the reaction RuCl2(CO)2* → RuCl2(CO)* + CO* on Ru(0001) precovered with 5.9 N per nm², 1.02 nm² cell
functional: harmonic transition-state theory on r²SCAN+rVV10//rev-vdW-DF2
remark: the same calculation in rev-vdW-DF2 missed its lab check on clean surfaces' barriers; the barrier may be too high, as the path starts above the reactants' lowest state; the saddle has no imaginary mode on a rigid slab
log10 of the forward rate constant in s⁻¹ at 200 °C: 0.8
log10 of the forward rate constant in s⁻¹ at 300 °C: 2.8
log10 of the forward rate constant in s⁻¹ at 400 °C: 4.2

ZrSi in Cmcm, Zr on Si's site paired with one Si vacancy
functional: r2SCAN meta-GGA
remark: this method missed its lab check on diffusion in compounds; a lower path may exist
migration barrier along b: 4.48 eV
Qb (formation plus migration), stoichiometric composition at 300 °C: 10.24 eV

gaseous SiH2Et⁺, singlet, cation of: ethyldihydridosilicon
functional: ωB97X-D3(BJ)
zero-point energy correction: 2.229 eV

gaseous Ir(HCOO)F5
functional: ωB97M-V//ωB97X-D3(BJ)
spin multiplicity of the ground state: 4

hafnium-alloyed rutile TiO2 containing 5 Hf in place of Ti per 8 formula units, one quasi-random cell, stress-free, space group Imm2, the ideal rutile cell's axes a ≤ b, single domain at 0 K and fixed strain
functional: r²SCAN+rVV10 with PBEsol's Born charges and ε∞
remark: this method missed its lab check; the cell is polar, so this may be a frozen ferroelectric's response; undoped rutile TiO2 comes out much too soft
smallest principal static dielectric constant εs,min: 29.1
principal static dielectric constant ε2 (ε1 ≤ ε2 ≤ ε3): 49.2
maximum principal static relative permittivity: 49.2

HN(CH3)2/CoSi(100) with mixed Co/Si termination
functional: detailed balance with unit sticking on optB88-vdW//rev-vdW-DF2
remark: the same calculation in rev-vdW-DF2 missed its lab check on binding energies
log10 of the desorption rate constant in s⁻¹ at 200 °C: 2.1
log10 of the desorption rate constant in s⁻¹ at 300 °C: 4.7
log10 of the desorption rate constant in s⁻¹ at 400 °C: 6.4

amorphous SiO2 bearing 4.1 OH groups per square nanometer, C atom (in a molecule with no bond to the surface; bonded to 2 H and 2 C; one of 2 alike) of intact adsorbed BuNH2, at a coverage of 0.69/nm²
functional: r²SCAN on r²SCAN+rVV10 geometries
remark: one small patch, and a learned potential made the glass; the surface is metastable, as it has a lower form
initial-state Bader charge of C (no core hole): 0.02 e
Bader charge of C with the core hole (hole charge included): -1.05 e
Bader electron gain ΔN of the adsorbate in response to core ionization (overestimates the transferred charge): 0.07
full span of initial-state C 1s XPS shifts within the set of like atoms (highest − lowest): 0.22 eV

antipolar o-HfO2 (Pbca) with 6.25% of cation sites occupied by La and 3.12% by W, stress-free, Hf29La2WO64 SQS supercell, one configuration
functional: DFT-LDA
remark: not checked against measurements
calculated band-gap energy (counting any defect levels): 2.5 eV

CuAu-I ordered InGaAs2 in P-4m2, C on As's site, In and Ga in alternate (001) planes (the real alloy is mostly random), charge -1, C2v symmetry, local vibrational mode: the highest of 3
functional: PBEsol at r²SCAN's lattice
harmonic frequency calculated in the 64-atom host supercell with one k-point: 557 cm^-1

splitting of adsorbed CH2NH2 into adsorbed CHNH2 and one hydrogen adatom on the silicon-terminated (10-11) plane of hexagonal MoSi2
functional: RPBE//rev-vdW-DF2
remark: the surface itself rearranges
Ea from the adsorbed reactant: 0.85 eV

NbSi2(10-12) slab with one Zn atom substituted at the Nb site 1.2 Å below its Si-terminated surface
functional: RPBE on rescaled rev-vdW-DF2 geometries
remark: the same calculation in rev-vdW-DF2 missed its lab check on pure metals
substitution energy of Zn for Nb relative to bulk Zn and bulk Nb: 1.80 eV
ΔE_seg (this site minus the equivalent site at 4.1 Å depth): -1.77 eV

amorphous MoO3 surface bearing 4.1 OH groups per square nanometer, a model of the native oxide on Mo metal, reaction MoCl5 → MoCl4* + Cl* at a full inhibitor layer of ethanol (bound by EtOH + OH* → C2H5O* + H2O; 3.4 per nm²), less one molecule per cell,, surface cell area 1.46 nm², p = 10 Pa
functional: transition-state theory on rev-vdW-DF2//r²SCAN+rVV10
remark: not checked against measurements; from a constrained structure, not a true saddle; one patch of a glass that a learned potential made; the product can fall back, so it assumes a further step that takes 1 s; the top may be a constrained point on the way into the layer; with estimated vibrations
log10(net TOF / s⁻¹) at 250 °C, without competing reactions: -2.0
log10(net TOF / s⁻¹) at 400 °C, without competing reactions: -4.8
log10(net TOF / s⁻¹) at 550 °C, without competing reactions: -6.6

amorphous In-Ga oxide (In:Ga = 1:1), In atom (with a share of the trapped electrons; neighbours O at 2.09, 2.18, 2.24 and 2.36 Å; nearest metal In at 2.98 Å; 1.72 Å from the defect) at an O vacancy (charge 0; the missing O was bonded to 3 In; nearest metals In at 1.7 Å, In at 1.9 Å, In at 2.6 Å, Ga at 3.4 Å and Ga at 3.5 Å)
functional: HSE06 ΔSCF on r²SCAN geometries
remark: not checked against measurements; a learned potential made the glass
In 3d BE shift vs. mean In BE of the defect-free film: -0.20 eV

native oxide of tungsten, modeled as amorphous WO3 with 4.1 OH per nm², reaction [C4H9S]* + MoO2Cl2 → Cl* + [C4H9S]MoO2Cl at a full inhibitor layer of butanethiol (bound by BuSH + OH* → C4H9S* + H2O; 4.1 per nm²), less one molecule per cell,, surface cell area 1.46 nm², p = 10 Pa
functional: transition-state theory on ωB97M-V//r²SCAN+rVV10
remark: not checked against measurements; from a constrained structure, not a true saddle; in the adsorbed product the ligand only bridges to the surface; one patch of a glass that a learned potential made; other bonds change too; with estimated vibrations
log10 of the backward rate constant (s⁻¹) at 400 °C: 10.0

an O vacancy near the interface of orthorhombic Hf0.5Zr0.5O2(100) on amorphous SiO2, 4.5 Å into the orthorhombic Hf0.5Zr0.5O2 from interface 2, at a site bonded to 1 Hf + 2 Zr
functional: HISS
remark: one site in one model; the same calculation in HSE06 missed its lab check
ε(+2/+1) − E_VBM (orthorhombic Hf0.5Zr0.5O2): 4.31 eV
ε(+1/0) − E_VBM (orthorhombic Hf0.5Zr0.5O2): 4.69 eV
ε(0/-2) − E_VBM (orthorhombic Hf0.5Zr0.5O2): 5.89 eV

C on the Si site at the (110) twin boundary in MnP-type NiSi, most stable solute configuration, Γ = 1/0.68 atoms/nm²
functional: r2SCAN meta-GGA
nearest Ni neighbour distance from the C solute: 1.87 Å
nearest Si neighbour distance from the C solute: 1.91 Å
Bader charge of solute C: -1.61 e
volume of the Voronoi polyhedron around the C solute: 9.7 Å³

the gas-phase dissociative electron attachment e⁻ + B(allyl)Cl2 → B(allyl)Cl⁻ + Cl
functional: ωB97M-V//ωB97X-D3(BJ)
remark: not checked against measurements
thermochemical reaction threshold ΔE(0 K): 2.98 eV

freestanding (001)-oriented monoclinic HfO2 (P21/c) thin film with a thickness of 6 cation layers, in-plane lattice: relaxed, reference area: as cut, surfaces: bare
functional: r²SCAN+rVV10
remark: not checked against measurements; the k-mesh can miss a band edge
VBM depth below the mean vacuum level of the two faces: 7.91 eV
electron affinity E_vac − EC (avg. of both sides): 3.31 eV
calculated band-gap energy (counting any surface states): 4.6 eV

amorphous InGaZnO4 of low density (5.24 g/cm³), O atom (neighbours Ga at 1.93 Å (which has 4 O), Zn at 1.97 Å (4 O), Zn at 2.01 Å (4 O), In at 2.33 Å (4 O); 3.27 Å from the defect) at an O vacancy holding one H (charge 0; as H on metal; the missing O was bonded to 1 In, 1 Ga and 1 Zn; nearest metals Ga at 1.9 Å, Zn at 2.3 Å, In at 2.3 Å, Zn at 2.7 Å and In at 3.2 Å)
functional: r2SCAN meta-GGA
remark: not checked against measurements; a learned potential made the glass; it may ionize in a larger cell; this form is never the stable one in HSE06
¹⁷O isotropic hfcc: -116 MHz
¹⁷O HFC tensor principal value of least magnitude: -104 MHz
intermediate-magnitude principal value of the ¹⁷O hyperfine tensor: -104 MHz
oxygen-17 principal hyperfine parameter A of largest magnitude: -140 MHz

Si0.5Ge0.5(100)-2×1 with 1 ML of H (one on every dimer atom), Hf atom (in C4H12HfO4; bonded to 4 O, and to Ge of the surface) of reacted Hf(OMe)4 (inserted into a surface Ge-Si bond), at a coverage of 0.82/nm²
functional: PBEsol ΔSCF on r²SCAN+rVV10 geometries
remark: not checked against measurements; one random arrangement of the alloy; other products may be lower; less sure for a transition metal in a compound
core-level Hf 4f7/2 binding-energy shift (relative to Hf bonded to 4 O in gaseous Hf(OMe)4): -0.69 eV

amorphous In-Ga-Zn oxide (In:Ga:Zn = 4:2:3), O atom (neighbours In at 2.07 Å (which has 5 O), In at 2.12 Å (6 O), In at 2.14 Å (6 O)), defect-free, quenched sample 3
functional: r2SCAN meta-GGA
remark: not checked against measurements; a learned potential made the glass
O 1s binding energy shift in the initial-state approximation, relative to the O mean in the pristine film: -0.45 eV

free pair of neutral antimony and rhenium atoms, unrestricted formalism, lowest electronic state obtained
functional: scalar-relativistic MP2
remark: less sure, as one determinant describes the pair poorly; unlike r2SCAN's
number of spin-up minus spin-down electrons with the atoms 2.4 Å apart: 2

the gas-phase dissociative electron attachment e⁻ + MoCp(CO)(NO) → MoCp(CO) + NO⁻
functional: r²SCAN-D4//ωB97X-D3(BJ)
remark: not checked against measurements; a ground state's spin is unsure
thermochemical reaction threshold ΔE(0 K): 3.43 eV

gas-phase reaction [Cd(OH)2]2 → 2 Cd(OH)2
functional: CCSD(T)//PBE0-D3(BJ)
remark: not checked against measurements; a structure keeps a stray imaginary mode
ΔH_298K of dissociation: 142.8 kJ mol⁻¹